revTPSS predicts that Cu7In (space group #225) has a mean atomic volume of 12.5 Å³ per atom.
r2SCAN meta-GGA gives MnPtCl6 (space group #148) a net magnetic moment μ of 0.00 μB per atom.
DFT (PBEsol) predicts that TaO (space group #129) (uniaxial ε_[001] = +2.4%, ε⊥ = 0) has a density of states within about 0.2 eV of the Fermi energy of 0.640 states/eV per atom, an average vF of 4.007 10⁵ m/s, a strain energy per atom of 5.580 meV per atom and a σ (uniaxial, tension positive) of 5.689 GPa.
DFT (PBEsol) gives ScRh3B2 (space group #191) ([0001]–[1-100] shear strain: +1.5%) (remark: without LO-TO splitting) a maximum zone-center phonon frequency (no LO-TO splitting) of 658 cm^-1.
DD-r2SCANH+SOC gives CaSc2O4 (space group #227) a calculated electronic band gap of 6.85 eV.
PET-MAD-S 1.6 (machine-learned potential) gives MgZr2Al (space group #139) a mean atomic volume of 20.5 Å³ per atom.
PET-OMat-S (machine-learned potential) gives BaLaAu2As2 (space group P-3m1) a lowest optical phonon frequency at Γ (imaginary shown as negative) of 54.93 cm^-1.
WC predicts that Y3Au2In (space group #123) has a bulk modulus K of 87 GPa.